Simulation summary

[LDA] Ti2InN [P63/mmc, #194], platinum substitutional on titanium (PtTi), 1 of 16 replaced: near-Fermi-level density of states (DOS, window half-width ≈ 0.4 eV) = 0.500 states/eV per atom
[HSE06] Sr2Pd4ZnSi3 [P-4m2, #115], antimony substitutional on silicon (SbSi) (4-fold site), 1 of 12 replaced: near-Fermi-level density of states (DOS, window half-width ≈ 0.4 eV) = 0.375 states/eV per atom
[HSE06] TiAlTa2C4 [P2/m, #10], neutral tantalum-on-titanium antisite (TaTi), calculated in a cell of 32 atoms: near-Fermi-level density of states (DOS, window half-width ≈ 0.4 eV) = 0.195 states/eV per atom
[r²SCAN] hexagonal VB2, neutral boron vacancy (Vac(B)), calculated in a cell of 24 atoms: near-Fermi-level density of states (DOS, window half-width ≈ 0.4 eV) = 0.363 states/eV per atom
[r2SCAN+D3(BJ)] HfZrTa2Te8 [P-3m1, #164], neutral native tellurium interstitial (Te(i)), calculated in a cell of 36 atoms (remark: doubtful: the cells may differ in a second way, such as a distortion that only some of them made, so their differences needn't come from the stated change): near-Fermi-level density of states (DOS, window half-width ≈ 0.4 eV) = 0.386 states/eV per atom
[r2SCAN+SOC] HfTa2WSi2 [Fmm2, #42]: near-Fermi-level density of states (DOS, window half-width ≈ 0.4 eV) = 0.525 states/eV per atom
[vdW-DF2] IrAl3 [P63/mmc, #194], palladium substitutional on iridium (PdIr), 5.56% Pd-doped: near-Fermi-level density of states (DOS, window half-width ≈ 0.4 eV) = 0.221 states/eV per atom
[PBEsol] Ta3WMo4Ru4Pt4 [Immm, #71]: near-Fermi-level density of states (DOS, window half-width ≈ 0.4 eV) = 0.708 states/eV per atom, isotropic shear modulus μ (Hill approximation) = 150.9 GPa, E_VRH = 387.0 GPa, highest Gamma-point phonon wavenumber of the calculated cell = 242.6 cm^-1, excess enthalpy over a mechanical mixture of Pmmm WMoRuPt and Pmmm TaMoRuPt = -4.059 meV per atom, ν_H = 0.282
[r²SCAN] Sr3Ga2Al2 [C2/m], Zn substituting for Al, 1 in 8: near-Fermi-level density of states (DOS, window half-width ≈ 0.4 eV) = 0.601 states/eV per atom
[HISS] Fe5Si3 [Im-3m, #229], manganese substitutional on iron (MnFe) (next to 8 Fe), 20% Mn-doped: near-Fermi-level density of states (DOS, window half-width ≈ 0.4 eV) = 0.208 states/eV per atom, degree of spin polarisation around E_F = 91.75 %, total magnetic moment per cell = 3 μB, max. atomic spin moment m_s = 3.455 μB
[HSEsol] LaYGeSe [R3m, #160] (remark: doubtful: the average over energy may be far from the value at the Fermi level itself, and can even change the other way): near-Fermi-level density of states (DOS, window half-width ≈ 0.4 eV) = 0.193 states/eV per atom
[optPBE-vdW] CsCd4P2Bi [C2/m, #12]: near-Fermi-level density of states (DOS, window half-width ≈ 0.4 eV) = 0.135 states/eV per atom
[HISS] LaYBi2 [R-3m, #166]: near-Fermi-level density of states (DOS, window half-width ≈ 0.4 eV) = 0.085 states/eV per atom
[vdW-DF-cx] Mn3Fe2Ge3 [P63/mcm, #193]: near-Fermi-level density of states (DOS, window half-width ≈ 0.4 eV) = 0.785 states/eV per atom, degree of spin polarisation around E_F = -47.74 %, max. atomic spin moment m_s = 3.048 μB
[AM05] Ag2CuAl [P4mm, #99]: near-Fermi-level density of states (DOS, window half-width ≈ 0.4 eV) = 0.251 states/eV per atom
[HSE06] Ru2Ni [Cmcm, #63]: near-Fermi-level density of states (DOS, window half-width ≈ 0.4 eV) = 0.817 states/eV per atom